Relaxed structures from a DFT study of the etch step (*Ge)2(*GeH)Ge(OH) + H2O(g) → (*Ge)2Ge(OH)2 + *GeH2 (H2O breaking the Ge-Ge dimer bond) on Ge(100)-(2×1), with one OH and one H on each dimer, and every OH on the same side of the row

They can include metastable forms, forms that only their symmetry keeps from distorting, and reference structures, such as a clean host or a free molecule. Many lattices were held, and may come from another functional. Learned potentials proposed many of the starting structures, and made any amorphous part.

A slab (56 Ge, 26 H and 5 O atoms), relaxed in r2SCAN+rVV10 with the first 32 atoms held:
87
Lattice="11.3135 0 0 0 11.3135 0 0 0 27.5" pbc="T T F"
H 3.679 0.85 6.012
H 9.329 0.845 6
H 4.81 1.982 6.005
H 10.466 1.981 6.005
H 0.845 3.673 6
H 6.507 3.678 6.012
H 1.98 4.81 6.005
H 7.639 4.811 6.005
H 3.673 6.502 6
H 9.335 6.507 6.012
H 4.809 7.637 6.005
H 10.467 7.639 6.005
H 0.85 9.335 6.012
H 6.502 9.33 6
H 1.982 10.467 6.005
H 7.637 10.466 6.005
Ge 2.828 0 6.94
Ge 8.485 0 6.94
Ge 0 2.828 6.94
Ge 5.657 2.828 6.94
Ge 2.828 5.657 6.94
Ge 8.485 5.657 6.94
Ge 0 8.485 6.94
Ge 5.657 8.485 6.94
Ge 1.414 1.414 8.354
Ge 7.071 1.414 8.354
Ge 4.243 4.243 8.354
Ge 9.899 4.243 8.354
Ge 1.414 7.071 8.354
Ge 7.071 7.071 8.354
Ge 4.243 9.899 8.354
Ge 9.899 9.899 8.354
Ge 11.289 0.02 9.766
Ge 2.81 2.849 9.765
Ge 8.498 2.803 9.766
Ge 0.024 5.645 9.765
Ge 5.634 5.677 9.764
Ge 2.842 8.458 9.765
Ge 8.468 8.506 9.767
Ge 5.688 11.294 9.764
Ge 4.259 1.425 11.097
Ge 7.06 4.234 11.102
Ge 9.912 7.084 11.107
Ge 1.4 9.886 11.101
Ge 9.888 1.405 11.26
Ge 1.417 4.248 11.256
Ge 4.238 7.065 11.259
Ge 7.08 9.902 11.262
Ge 8.514 5.632 12.442
Ge 2.866 11.278 12.428
Ge 5.64 2.849 12.51
Ge 11.297 8.504 12.519
Ge 8.479 0.001 12.748
Ge 11.302 2.832 12.69
Ge 2.826 5.655 12.734
Ge 5.662 8.481 12.701
Ge 1.495 1.324 13.912
Ge 6.989 1.498 14.048
Ge 9.832 4.302 14.027
Ge 7.164 6.985 13.95
Ge 1.336 7.14 14.042
Ge 4.189 9.962 14.022
Ge 4.305 4.198 14.1
Ge 9.951 9.843 14.117
Ge 3.319 2.254 15.229
Ge 5.128 0.516 15.298
Ge 7.973 3.351 15.301
Ge 6.245 5.167 15.286
Ge 10.8 6.151 15.304
Ge 8.992 7.902 15.291
Ge 2.336 8.99 15.291
Ge 0.607 10.812 15.251
H 8.363 2.998 16.747
H 5.465 0.156 16.765
H 11.166 5.761 16.754
H 2.704 8.662 16.755
O 0.454 0.267 16.894
O 2.72 2.62 16.913
O 6.026 5.891 16.912
O 8.428 8.283 16.956
H 2.015 1.998 17.158
H 7.716 7.671 17.203
H 5.682 5.191 17.501
H 0.067 10.986 17.547
H 4.163 3.16 17.753
O 5.075 3.491 17.902
H 5.496 2.861 18.491

A slab (56 Ge, 26 H and 5 O atoms), relaxed in r2SCAN+rVV10 with the first 32 atoms held:
87
Lattice="11.3135 0 0 0 11.3135 0 0 0 27.5" pbc="T T F"
H 3.679 0.85 6.012
H 9.329 0.845 6
H 4.81 1.982 6.005
H 10.466 1.981 6.005
H 0.845 3.673 6
H 6.507 3.678 6.012
H 1.98 4.81 6.005
H 7.639 4.811 6.005
H 3.673 6.502 6
H 9.335 6.507 6.012
H 4.809 7.637 6.005
H 10.467 7.639 6.005
H 0.85 9.335 6.012
H 6.502 9.33 6
H 1.982 10.467 6.005
H 7.637 10.466 6.005
Ge 2.828 0 6.94
Ge 8.485 0 6.94
Ge 0 2.828 6.94
Ge 5.657 2.828 6.94
Ge 2.828 5.657 6.94
Ge 8.485 5.657 6.94
Ge 0 8.485 6.94
Ge 5.657 8.485 6.94
Ge 1.414 1.414 8.354
Ge 7.071 1.414 8.354
Ge 4.243 4.243 8.354
Ge 9.899 4.243 8.354
Ge 1.414 7.071 8.354
Ge 7.071 7.071 8.354
Ge 4.243 9.899 8.354
Ge 9.899 9.899 8.354
Ge 11.291 0.027 9.765
Ge 2.823 2.839 9.769
Ge 8.523 2.806 9.768
Ge 11.306 5.641 9.758
Ge 5.635 5.683 9.758
Ge 2.848 8.482 9.768
Ge 8.468 8.486 9.771
Ge 5.667 11.293 9.766
Ge 4.265 1.423 11.139
Ge 7.093 4.268 11.085
Ge 9.871 7.041 11.144
Ge 1.425 9.929 11.113
Ge 1.376 4.221 11.208
Ge 4.243 7.077 11.247
Ge 7.066 9.887 11.234
Ge 9.91 1.408 11.273
Ge 0.019 8.471 12.445
Ge 2.826 0.032 12.532
Ge 5.773 2.812 12.473
Ge 8.473 5.604 12.568
Ge 2.758 5.666 12.622
Ge 11.309 2.857 12.736
Ge 5.649 8.496 12.722
Ge 8.45 11.307 12.686
Ge 4.235 4.125 13.825
Ge 9.968 9.827 13.941
Ge 1.345 7.142 14.019
Ge 1.444 1.369 14.116
Ge 7.134 1.536 14.078
Ge 9.779 4.215 14.11
Ge 7.167 7.053 14.085
Ge 4.17 9.969 14.053
Ge 5.235 0.501 15.246
Ge 3.47 2.283 15.218
Ge 5.482 5.667 15.216
Ge 10.822 6.115 15.27
Ge 9.123 7.973 15.287
Ge 2.299 9.006 15.296
Ge 0.49 10.74 15.276
Ge 8.31 3.006 15.678
O 4.453 6.869 16.045
H 9.36 1.962 16.171
H 3.668 6.474 16.446
H 6.679 4.016 16.649
H 5.506 0.208 16.743
H 11.206 5.832 16.745
O 5.846 4.599 16.844
H 2.579 8.682 16.779
O 3.553 3.154 16.865
O 8.89 8.706 16.929
H 5.055 3.99 16.975
O 11.308 11.107 16.967
H 10.541 10.564 17.199
H 3.274 2.593 17.598
H 8.646 8.051 17.593

A slab (56 Ge, 26 H and 5 O atoms), relaxed in r2SCAN+rVV10 with the first 32 atoms held:
87
Lattice="11.3135 0 0 0 11.3135 0 0 0 27.5" pbc="T T F"
H 3.679 0.85 6.012
H 9.329 0.845 6
H 4.81 1.982 6.005
H 10.466 1.981 6.005
H 0.845 3.673 6
H 6.507 3.678 6.012
H 1.98 4.81 6.005
H 7.639 4.811 6.005
H 3.673 6.502 6
H 9.335 6.507 6.012
H 4.809 7.637 6.005
H 10.467 7.639 6.005
H 0.85 9.335 6.012
H 6.502 9.33 6
H 1.982 10.467 6.005
H 7.637 10.466 6.005
Ge 2.828 0 6.94
Ge 8.485 0 6.94
Ge 0 2.828 6.94
Ge 5.657 2.828 6.94
Ge 2.828 5.657 6.94
Ge 8.485 5.657 6.94
Ge 0 8.485 6.94
Ge 5.657 8.485 6.94
Ge 1.414 1.414 8.354
Ge 7.071 1.414 8.354
Ge 4.243 4.243 8.354
Ge 9.899 4.243 8.354
Ge 1.414 7.071 8.354
Ge 7.071 7.071 8.354
Ge 4.243 9.899 8.354
Ge 9.899 9.899 8.354
Ge 11.29 0.028 9.764
Ge 2.822 2.842 9.769
Ge 8.522 2.807 9.768
Ge 11.304 5.641 9.759
Ge 5.636 5.683 9.759
Ge 2.848 8.483 9.768
Ge 8.467 8.486 9.771
Ge 5.667 11.292 9.766
Ge 4.263 1.423 11.137
Ge 7.093 4.267 11.085
Ge 9.868 7.04 11.146
Ge 1.423 9.929 11.11
Ge 1.375 4.223 11.208
Ge 4.245 7.079 11.247
Ge 7.065 9.886 11.234
Ge 9.909 1.408 11.273
Ge 0.017 8.472 12.443
Ge 2.822 0.035 12.528
Ge 5.77 2.812 12.471
Ge 8.467 5.605 12.572
Ge 2.756 5.669 12.619
Ge 11.307 2.858 12.735
Ge 5.65 8.499 12.724
Ge 8.451 11.306 12.685
Ge 4.232 4.126 13.821
Ge 9.968 9.828 13.941
Ge 1.342 7.143 14.017
Ge 4.166 9.973 14.047
Ge 1.442 1.37 14.114
Ge 7.132 1.535 14.074
Ge 9.775 4.214 14.11
Ge 7.164 7.055 14.094
Ge 5.231 0.503 15.242
Ge 3.466 2.286 15.216
Ge 5.473 5.667 15.217
Ge 10.82 6.114 15.269
Ge 9.126 7.974 15.29
Ge 2.299 9.005 15.293
Ge 0.492 10.74 15.274
Ge 8.304 3.005 15.674
O 4.415 6.849 16.039
H 9.349 1.959 16.171
H 3.63 6.435 16.421
H 6.673 4.017 16.647
H 5.506 0.202 16.737
H 11.207 5.832 16.744
O 5.842 4.601 16.846
H 2.581 8.684 16.776
O 3.54 3.16 16.861
O 8.905 8.711 16.933
H 5.05 3.996 16.977
O 11.312 11.104 16.966
H 10.554 10.55 17.202
H 3.251 2.604 17.595
H 8.669 8.057 17.6

A slab (56 Ge, 26 H and 5 O atoms), relaxed in r2SCAN+rVV10 with the first 32 atoms held:
87
Lattice="11.3135 0 0 0 11.3135 0 0 0 27.5" pbc="T T F"
H 3.679 0.85 6.012
H 9.329 0.845 6
H 4.81 1.982 6.005
H 10.466 1.981 6.005
H 0.845 3.673 6
H 6.507 3.678 6.012
H 1.98 4.81 6.005
H 7.639 4.811 6.005
H 3.673 6.502 6
H 9.335 6.507 6.012
H 4.809 7.637 6.005
H 10.467 7.639 6.005
H 0.85 9.335 6.012
H 6.502 9.33 6
H 1.982 10.467 6.005
H 7.637 10.466 6.005
Ge 2.828 0 6.94
Ge 8.485 0 6.94
Ge 0 2.828 6.94
Ge 5.657 2.828 6.94
Ge 2.828 5.657 6.94
Ge 8.485 5.657 6.94
Ge 0 8.485 6.94
Ge 5.657 8.485 6.94
Ge 1.414 1.414 8.354
Ge 7.071 1.414 8.354
Ge 4.243 4.243 8.354
Ge 9.899 4.243 8.354
Ge 1.414 7.071 8.354
Ge 7.071 7.071 8.354
Ge 4.243 9.899 8.354
Ge 9.899 9.899 8.354
Ge 11.293 0.024 9.762
Ge 2.825 2.843 9.767
Ge 8.518 2.807 9.764
Ge 11.308 5.641 9.76
Ge 5.631 5.686 9.764
Ge 2.853 8.474 9.769
Ge 8.467 8.486 9.768
Ge 5.666 11.298 9.767
Ge 4.261 1.427 11.142
Ge 7.086 4.259 11.085
Ge 9.87 7.042 11.143
Ge 1.424 9.919 11.105
Ge 1.403 4.241 11.205
Ge 7.052 9.876 11.227
Ge 9.904 1.411 11.261
Ge 4.245 7.078 11.265
Ge 0.018 8.468 12.446
Ge 2.824 0.021 12.515
Ge 5.731 2.849 12.49
Ge 8.443 5.624 12.558
Ge 0.03 2.845 12.691
Ge 2.783 5.656 12.66
Ge 5.662 8.491 12.738
Ge 8.456 11.283 12.663
Ge 4.264 4.163 13.918
Ge 9.971 9.825 13.945
Ge 7.046 1.456 14.023
Ge 9.865 4.281 14.029
Ge 1.351 7.147 14.02
Ge 4.165 9.971 14.047
Ge 1.455 1.361 14.081
Ge 7.136 7.026 14.111
Ge 3.414 2.309 15.243
Ge 5.168 0.511 15.286
Ge 10.825 6.152 15.289
Ge 9.094 7.978 15.275
Ge 2.301 9.005 15.295
Ge 0.5 10.748 15.255
Ge 8.591 2.731 15.404
Ge 5.491 5.695 15.357
O 4.347 7.004 15.856
H 9.592 1.728 15.998
H 7.871 3.451 16.543
H 11.196 5.803 16.75
H 3.999 6.797 16.732
H 5.524 0.188 16.756
H 2.55 8.727 16.793
O 3.273 3.069 16.891
O 5.936 4.944 16.922
O 8.886 8.705 16.923
O 0.003 11.161 16.938
H 5.284 4.255 17.129
H 10.609 10.562 17.217
H 2.869 2.476 17.536
H 8.562 8.065 17.567

A slab (56 Ge, 26 H and 5 O atoms), relaxed in r2SCAN+rVV10 with the first 32 atoms held:
87
Lattice="11.3135 0 0 0 11.3135 0 0 0 27.5" pbc="T T F"
H 3.679 0.85 6.012
H 9.329 0.845 6
H 4.81 1.982 6.005
H 10.466 1.981 6.005
H 0.845 3.673 6
H 6.507 3.678 6.012
H 1.98 4.81 6.005
H 7.639 4.811 6.005
H 3.673 6.502 6
H 9.335 6.507 6.012
H 4.809 7.637 6.005
H 10.467 7.639 6.005
H 0.85 9.335 6.012
H 6.502 9.33 6
H 1.982 10.467 6.005
H 7.637 10.466 6.005
Ge 2.828 0 6.94
Ge 8.485 0 6.94
Ge 0 2.828 6.94
Ge 5.657 2.828 6.94
Ge 2.828 5.657 6.94
Ge 8.485 5.657 6.94
Ge 0 8.485 6.94
Ge 5.657 8.485 6.94
Ge 1.414 1.414 8.354
Ge 7.071 1.414 8.354
Ge 4.243 4.243 8.354
Ge 9.899 4.243 8.354
Ge 1.414 7.071 8.354
Ge 7.071 7.071 8.354
Ge 4.243 9.899 8.354
Ge 9.899 9.899 8.354
Ge 11.289 0.022 9.764
Ge 8.497 2.812 9.766
Ge 2.806 2.852 9.766
Ge 0.02 5.643 9.766
Ge 5.635 5.678 9.767
Ge 2.849 8.457 9.763
Ge 8.467 8.505 9.768
Ge 5.683 11.294 9.761
Ge 4.257 1.423 11.092
Ge 7.067 4.245 11.111
Ge 9.903 7.077 11.111
Ge 1.409 9.89 11.091
Ge 9.886 1.413 11.253
Ge 1.415 4.251 11.258
Ge 4.241 7.067 11.263
Ge 7.072 9.901 11.26
Ge 2.857 11.289 12.432
Ge 5.649 2.836 12.492
Ge 8.495 5.652 12.478
Ge 0.005 8.491 12.492
Ge 8.477 0.006 12.732
Ge 11.297 2.838 12.697
Ge 2.827 5.657 12.734
Ge 5.661 8.481 12.714
Ge 1.489 1.33 13.931
Ge 6.994 1.496 14.041
Ge 9.822 4.306 14.042
Ge 7.138 6.99 14.019
Ge 1.342 7.139 14.042
Ge 4.179 9.968 14.021
Ge 4.307 4.183 14.059
Ge 9.966 9.841 14.052
Ge 3.337 2.258 15.225
Ge 0.576 10.807 15.24
Ge 5.138 0.508 15.298
Ge 7.967 3.345 15.317
Ge 6.197 5.124 15.312
Ge 10.793 6.17 15.298
Ge 9.015 7.949 15.274
Ge 2.321 9 15.288
H 5.479 0.147 16.759
H 8.343 2.965 16.759
H 11.152 5.813 16.763
H 2.683 8.661 16.755
O 0.321 0.233 16.876
O 2.76 2.717 16.896
O 3.055 5.418 16.91
O 8.617 8.49 16.947
O 5.829 5.623 16.986
H 2.813 4.476 17.051
H 4.856 5.612 17.108
H 2.038 2.131 17.167
H 2.446 5.936 17.446
H 8 7.876 17.364
H 11.128 10.972 17.462

A slab (56 Ge, 26 H and 5 O atoms), relaxed in r2SCAN+rVV10 with the first 32 atoms held:
87
Lattice="11.3135 0 0 0 11.3135 0 0 0 27.5" pbc="T T F"
H 3.679 0.85 6.012
H 9.329 0.845 6
H 4.81 1.982 6.005
H 10.466 1.981 6.005
H 0.845 3.673 6
H 6.507 3.678 6.012
H 1.98 4.81 6.005
H 7.639 4.811 6.005
H 3.673 6.502 6
H 9.335 6.507 6.012
H 4.809 7.637 6.005
H 10.467 7.639 6.005
H 0.85 9.335 6.012
H 6.502 9.33 6
H 1.982 10.467 6.005
H 7.637 10.466 6.005
Ge 2.828 0 6.94
Ge 8.485 0 6.94
Ge 0 2.828 6.94
Ge 5.657 2.828 6.94
Ge 2.828 5.657 6.94
Ge 8.485 5.657 6.94
Ge 0 8.485 6.94
Ge 5.657 8.485 6.94
Ge 1.414 1.414 8.354
Ge 7.071 1.414 8.354
Ge 4.243 4.243 8.354
Ge 9.899 4.243 8.354
Ge 1.414 7.071 8.354
Ge 7.071 7.071 8.354
Ge 4.243 9.899 8.354
Ge 9.899 9.899 8.354
Ge 11.289 0.021 9.764
Ge 8.496 2.806 9.767
Ge 2.809 2.851 9.766
Ge 0.025 5.643 9.765
Ge 5.634 5.677 9.766
Ge 2.844 8.457 9.765
Ge 8.467 8.506 9.767
Ge 5.685 11.298 9.765
Ge 4.261 1.431 11.099
Ge 7.062 4.239 11.107
Ge 9.909 7.082 11.105
Ge 1.403 9.889 11.096
Ge 9.887 1.406 11.257
Ge 1.419 4.249 11.257
Ge 4.239 7.065 11.26
Ge 7.076 9.903 11.26
Ge 2.864 11.285 12.427
Ge 5.645 2.849 12.514
Ge 8.513 5.635 12.45
Ge 11.301 8.504 12.509
Ge 11.302 2.834 12.69
Ge 2.832 5.653 12.736
Ge 5.661 8.482 12.702
Ge 8.481 11.312 12.743
Ge 1.494 1.327 13.918
Ge 6.996 1.493 14.044
Ge 9.833 4.302 14.032
Ge 7.159 6.988 13.962
Ge 1.336 7.139 14.032
Ge 4.185 9.963 14.019
Ge 4.311 4.198 14.106
Ge 9.955 9.84 14.102
Ge 3.329 2.248 15.231
Ge 0.6 10.808 15.244
Ge 5.134 0.511 15.291
Ge 7.978 3.34 15.304
Ge 6.254 5.16 15.296
Ge 10.799 6.161 15.298
Ge 8.995 7.915 15.284
Ge 2.331 8.99 15.283
H 2.695 8.654 16.747
H 5.462 0.156 16.76
H 8.355 2.982 16.753
H 11.162 5.791 16.753
O 0.42 0.258 16.885
O 2.752 2.598 16.927
O 6.044 5.85 16.937
O 8.47 8.319 16.957
H 2.045 1.977 17.164
H 7.774 7.703 17.23
H 5.73 5.127 17.514
H 0.014 10.977 17.527
H 4.236 3.078 17.748
O 5.164 3.381 17.847
H 5.617 2.691 18.34

A slab (56 Ge, 26 H and 5 O atoms), relaxed in r2SCAN+rVV10 with the first 32 atoms held:
87
Lattice="11.3135 0 0 0 11.3135 0 0 0 27.5" pbc="T T F"
H 3.679 0.85 6.012
H 9.329 0.845 6
H 4.81 1.982 6.005
H 10.466 1.981 6.005
H 0.845 3.673 6
H 6.507 3.678 6.012
H 1.98 4.81 6.005
H 7.639 4.811 6.005
H 3.673 6.502 6
H 9.335 6.507 6.012
H 4.809 7.637 6.005
H 10.467 7.639 6.005
H 0.85 9.335 6.012
H 6.502 9.33 6
H 1.982 10.467 6.005
H 7.637 10.466 6.005
Ge 2.828 0 6.94
Ge 8.485 0 6.94
Ge 0 2.828 6.94
Ge 5.657 2.828 6.94
Ge 2.828 5.657 6.94
Ge 8.485 5.657 6.94
Ge 0 8.485 6.94
Ge 5.657 8.485 6.94
Ge 1.414 1.414 8.354
Ge 7.071 1.414 8.354
Ge 4.243 4.243 8.354
Ge 9.899 4.243 8.354
Ge 1.414 7.071 8.354
Ge 7.071 7.071 8.354
Ge 4.243 9.899 8.354
Ge 9.899 9.899 8.354
Ge 11.289 0.022 9.763
Ge 8.496 2.809 9.768
Ge 2.809 2.85 9.766
Ge 0.025 5.642 9.764
Ge 5.636 5.675 9.766
Ge 2.848 8.456 9.763
Ge 8.466 8.508 9.766
Ge 5.684 11.298 9.763
Ge 4.257 1.425 11.099
Ge 7.06 4.239 11.115
Ge 9.907 7.079 11.103
Ge 1.411 9.892 11.089
Ge 9.889 1.411 11.256
Ge 1.416 4.247 11.258
Ge 4.242 7.062 11.259
Ge 7.075 9.905 11.259
Ge 2.861 11.285 12.432
Ge 5.644 2.836 12.515
Ge 8.507 5.643 12.46
Ge 11.312 8.5 12.49
Ge 8.478 0.009 12.737
Ge 11.305 2.831 12.696
Ge 2.832 5.649 12.735
Ge 5.658 8.483 12.7
Ge 1.504 1.331 13.93
Ge 9.831 4.302 14.031
Ge 7.155 7.002 13.982
Ge 1.339 7.141 14.027
Ge 4.192 9.97 14.017
Ge 6.99 1.488 14.061
Ge 4.291 4.17 14.103
Ge 9.965 9.844 14.064
Ge 0.588 10.81 15.235
Ge 5.144 0.496 15.319
Ge 3.336 2.227 15.273
Ge 7.988 3.332 15.317
Ge 6.25 5.121 15.257
Ge 10.803 6.159 15.292
Ge 9.023 7.937 15.269
Ge 2.33 8.995 15.276
H 2.698 8.645 16.74
H 5.477 0.088 16.766
H 8.359 3.013 16.77
H 11.165 5.8 16.751
O 0.365 0.253 16.869
O 8.588 8.456 16.94
O 2.731 2.557 16.952
O 6.019 5.631 17.001
H 1.988 1.964 17.149
H 5.299 6.267 17.081
H 8.075 7.769 17.384
O 5.443 2.904 17.531
H 11.191 11.002 17.481
H 4.498 2.776 17.712
H 5.594 3.854 17.661

A slab (56 Ge, 26 H and 5 O atoms), relaxed in r2SCAN+rVV10 with the first 32 atoms held:
87
Lattice="11.3135 0 0 0 11.3135 0 0 0 27.5" pbc="T T F"
H 3.679 0.85 6.012
H 9.329 0.845 6
H 4.81 1.982 6.005
H 10.466 1.981 6.005
H 0.845 3.673 6
H 6.507 3.678 6.012
H 1.98 4.81 6.005
H 7.639 4.811 6.005
H 3.673 6.502 6
H 9.335 6.507 6.012
H 4.809 7.637 6.005
H 10.467 7.639 6.005
H 0.85 9.335 6.012
H 6.502 9.33 6
H 1.982 10.467 6.005
H 7.637 10.466 6.005
Ge 2.828 0 6.94
Ge 8.485 0 6.94
Ge 0 2.828 6.94
Ge 5.657 2.828 6.94
Ge 2.828 5.657 6.94
Ge 8.485 5.657 6.94
Ge 0 8.485 6.94
Ge 5.657 8.485 6.94
Ge 1.414 1.414 8.354
Ge 7.071 1.414 8.354
Ge 4.243 4.243 8.354
Ge 9.899 4.243 8.354
Ge 1.414 7.071 8.354
Ge 7.071 7.071 8.354
Ge 4.243 9.899 8.354
Ge 9.899 9.899 8.354
Ge 11.289 0.021 9.765
Ge 8.496 2.805 9.765
Ge 2.808 2.852 9.766
Ge 0.025 5.644 9.764
Ge 5.633 5.679 9.765
Ge 2.841 8.46 9.764
Ge 8.467 8.507 9.767
Ge 5.684 11.299 9.763
Ge 4.258 1.43 11.098
Ge 7.062 4.239 11.102
Ge 9.913 7.085 11.104
Ge 1.401 9.889 11.1
Ge 9.888 1.409 11.258
Ge 1.416 4.25 11.257
Ge 4.236 7.067 11.258
Ge 7.077 9.907 11.259
Ge 8.518 5.633 12.442
Ge 2.865 11.283 12.428
Ge 5.643 2.85 12.509
Ge 11.299 8.505 12.515
Ge 8.481 0.003 12.745
Ge 11.301 2.835 12.692
Ge 2.827 5.657 12.735
Ge 5.661 8.484 12.695
Ge 1.495 1.327 13.918
Ge 7.164 6.992 13.943
Ge 6.994 1.499 14.044
Ge 9.832 4.304 14.03
Ge 1.336 7.141 14.039
Ge 4.188 9.962 14.019
Ge 4.307 4.2 14.098
Ge 9.95 9.842 14.11
Ge 3.329 2.252 15.231
Ge 0.603 10.81 15.247
Ge 5.136 0.513 15.29
Ge 7.969 3.353 15.301
Ge 6.249 5.175 15.277
Ge 10.798 6.159 15.301
Ge 8.991 7.907 15.286
Ge 2.335 8.991 15.287
H 5.466 0.151 16.756
H 8.351 3.004 16.75
H 11.158 5.785 16.757
H 2.698 8.656 16.752
O 0.431 0.26 16.89
O 2.745 2.619 16.92
O 6.033 5.892 16.908
O 8.446 8.277 16.959
H 2.046 1.994 17.168
H 7.728 7.673 17.202
H 5.704 5.178 17.489
H 0.017 10.981 17.528
H 4.214 3.133 17.733
O 5.139 3.444 17.835
H 5.568 2.813 18.42

A slab (56 Ge, 26 H and 5 O atoms), relaxed in r2SCAN+rVV10 with the first 32 atoms held:
87
Lattice="11.3135 0 0 0 11.3135 0 0 0 27.5" pbc="T T F"
H 3.679 0.85 6.012
H 9.329 0.845 6
H 4.81 1.982 6.005
H 10.466 1.981 6.005
H 0.845 3.673 6
H 6.507 3.678 6.012
H 1.98 4.81 6.005
H 7.639 4.811 6.005
H 3.673 6.502 6
H 9.335 6.507 6.012
H 4.809 7.637 6.005
H 10.467 7.639 6.005
H 0.85 9.335 6.012
H 6.502 9.33 6
H 1.982 10.467 6.005
H 7.637 10.466 6.005
Ge 2.828 0 6.94
Ge 8.485 0 6.94
Ge 0 2.828 6.94
Ge 5.657 2.828 6.94
Ge 2.828 5.657 6.94
Ge 8.485 5.657 6.94
Ge 0 8.485 6.94
Ge 5.657 8.485 6.94
Ge 1.414 1.414 8.354
Ge 7.071 1.414 8.354
Ge 4.243 4.243 8.354
Ge 9.899 4.243 8.354
Ge 1.414 7.071 8.354
Ge 7.071 7.071 8.354
Ge 4.243 9.899 8.354
Ge 9.899 9.899 8.354
Ge 11.293 0.019 9.764
Ge 2.828 2.844 9.768
Ge 8.503 2.804 9.769
Ge 0.01 5.648 9.766
Ge 5.63 5.682 9.766
Ge 2.847 8.458 9.766
Ge 8.471 8.486 9.769
Ge 5.675 11.312 9.758
Ge 4.279 1.44 11.136
Ge 7.062 4.242 11.101
Ge 9.886 7.052 11.15
Ge 1.412 9.891 11.097
Ge 1.43 4.258 11.221
Ge 7.067 9.899 11.211
Ge 9.899 1.409 11.259
Ge 4.238 7.067 11.269
Ge 2.861 11.292 12.444
Ge 8.458 5.605 12.525
Ge -0.001 8.489 12.498
Ge 5.693 2.869 12.552
Ge 0.028 2.852 12.663
Ge 2.813 5.648 12.728
Ge 5.662 8.518 12.684
Ge 8.467 11.28 12.686
Ge 1.501 1.344 13.934
Ge 7.015 1.432 14.03
Ge 9.874 4.284 14.033
Ge 1.343 7.147 14.047
Ge 7.148 7.057 13.992
Ge 9.963 9.849 14.047
Ge 4.176 9.966 14.031
Ge 4.27 4.163 14.087
Ge 0.581 10.813 15.222
Ge 5.141 0.498 15.31
Ge 3.325 2.243 15.293
Ge 10.802 6.164 15.306
Ge 9.032 7.954 15.284
Ge 2.318 9.007 15.297
Ge 8.625 2.672 15.372
Ge 5.6 5.782 15.377
H 9.641 1.662 15.928
O 4.437 7.029 15.948
H 7.983 3.308 16.62
H 5.509 0.123 16.762
H 11.155 5.802 16.766
H 2.582 8.76 16.796
O 0.341 0.214 16.874
O 2.763 2.656 16.949
H 4.212 6.846 16.869
H 6.765 4.493 16.956
O 6.279 5.328 16.971
O 8.611 8.479 16.955
H 2.053 2.047 17.203
H 8.072 7.811 17.396
H 11.196 10.922 17.47

A slab (56 Ge, 26 H and 5 O atoms), relaxed in r2SCAN+rVV10 with the first 32 atoms held:
87
Lattice="11.3135 0 0 0 11.3135 0 0 0 27.5" pbc="T T F"
H 3.679 0.85 6.012
H 9.329 0.845 6
H 4.81 1.982 6.005
H 10.466 1.981 6.005
H 0.845 3.673 6
H 6.507 3.678 6.012
H 1.98 4.81 6.005
H 7.639 4.811 6.005
H 3.673 6.502 6
H 9.335 6.507 6.012
H 4.809 7.637 6.005
H 10.467 7.639 6.005
H 0.85 9.335 6.012
H 6.502 9.33 6
H 1.982 10.467 6.005
H 7.637 10.466 6.005
Ge 2.828 0 6.94
Ge 8.485 0 6.94
Ge 0 2.828 6.94
Ge 5.657 2.828 6.94
Ge 2.828 5.657 6.94
Ge 8.485 5.657 6.94
Ge 0 8.485 6.94
Ge 5.657 8.485 6.94
Ge 1.414 1.414 8.354
Ge 7.071 1.414 8.354
Ge 4.243 4.243 8.354
Ge 9.899 4.243 8.354
Ge 1.414 7.071 8.354
Ge 7.071 7.071 8.354
Ge 4.243 9.899 8.354
Ge 9.899 9.899 8.354
Ge 11.292 0.021 9.763
Ge 2.828 2.844 9.768
Ge 8.507 2.805 9.767
Ge 0.007 5.645 9.763
Ge 5.629 5.683 9.766
Ge 2.848 8.462 9.766
Ge 8.47 8.485 9.769
Ge 5.671 11.309 9.76
Ge 4.274 1.438 11.139
Ge 7.067 4.246 11.097
Ge 9.883 7.047 11.145
Ge 1.414 9.899 11.098
Ge 1.423 4.253 11.217
Ge 7.061 9.893 11.211
Ge 9.9 1.41 11.26
Ge 4.239 7.071 11.269
Ge 5.705 2.862 12.538
Ge 8.455 5.609 12.53
Ge 0.004 8.481 12.482
Ge 2.847 11.306 12.462
Ge 0.026 2.852 12.671
Ge 2.803 5.651 12.71
Ge 5.66 8.516 12.693
Ge 8.461 11.28 12.677
Ge 1.482 1.345 13.975
Ge 7.025 1.438 14.03
Ge 4.264 4.158 14.043
Ge 9.864 4.277 14.032
Ge 1.342 7.144 14.041
Ge 7.145 7.054 14.012
Ge 9.961 9.841 14.014
Ge 4.167 9.965 14.031
Ge 0.55 10.79 15.231
Ge 5.148 0.497 15.297
Ge 3.344 2.254 15.28
Ge 5.569 5.767 15.349
Ge 10.803 6.156 15.297
Ge 9.047 7.958 15.277
Ge 2.309 9.004 15.295
Ge 8.616 2.686 15.388
H 9.633 1.669 15.929
O 4.407 7.038 15.887
H 7.963 3.359 16.599
H 5.508 0.137 16.756
H 11.157 5.806 16.76
H 4.194 6.884 16.816
H 2.573 8.753 16.794
O 0.23 0.098 16.902
O 2.895 2.759 16.95
O 6.246 5.26 16.934
O 8.686 8.541 16.946
H 6.084 4.33 17.13
H 2.216 2.169 17.304
H 10.962 10.817 17.392
H 8.236 7.86 17.461
